| compound | symmetry | method | volume [Å³ per atom] |
|---|---|---|---|
| PrAuTe2 (praseodymium gold telluride) | Pbcm, #57 | r2SCAN+rVV10 | 28.7 |